RPBE predicts that the (10-14) surface of LaZrN2 (R-3m) has a RPBE adsorption energy of C of 2.73 eV.
VASP (PBEsol with hybrid band edges) gives gallium-doped germanium grown at 900 °C with a dopant concentration of 10^17.9 cm⁻³ (remark: in holes, at the solubility limit) a log10 of the doping limit in cm⁻³ of 20.67.
r2SCAN+rVV10 predicts that rock-salt thallium(I) chloride (Fm3̄m) has a magnetic moment per atom of 0.00 μ_B/atom.
r²SCAN predicts that the (201) face of HfOS (hafnium oxysulfide) (P2₁3) has a γ_surf of 1.14 J/m².
r²SCAN gives LaPb2 (I41/amd) a magnetic moment per atom of 0.00 μ_B/atom.
VASP (PBEsol with hybrid band edges) predicts that GaP doped to 10^17.7 cm⁻³ with beryllium, grown at 700 °C in 10^−2 bar of hydrogen with the anion chemical potential a fraction 0.2 of the way from the anion-poor to the anion-rich limit, and subsequently annealed at 500 °C has a log10 of the free hole concentration p in cm⁻³ of 17.63, an acceptor ionization energy EA of 0.0392 eV and a dopant chemical potential relative to saturation of -0.397 eV.
r²SCAN gives Ru₂P (diruthenium phosphide) (Pnma) a density of 9.82 g cm⁻³, a decomposition energy ΔEd (compound minus competing phases) of 21 meV/atom, a cohesive energy of 5.77 eV/atom and a DOS(EF) of 0.67 per eV per atom. As measured, Ru2P (Pnma) has a density of 9.855 g/cm³ (x-ray).
DD-r2SCANH with spin-orbit coupling predicts that Rb2SiS3 (C2/m) has an excess of the smallest direct bandgap over the fundamental bandgap at the DD-r2SCANH level of 0.09 eV.